HSE06 gives vanadium incorporated on the zinc sublattice in wurtzite zinc oxide (charge +2, spin 1/2, about Cs symmetry, nucleus: Zn with 4 O at 1.93 to 2.09 Å, 3.31 Å from the atom with the most spin, mean of 2 alike) an eQV_zz/h (⁶⁷Zn) of 22.4 MHz, a η_Q of 0.16, a net spin within the atom's Voronoi cell of 0.003 electrons, a l = 0 projected spin population in the atom's PAW sphere of 0.001 electrons and an integrated p spin density inside the atomic PAW sphere of 0.001 electrons.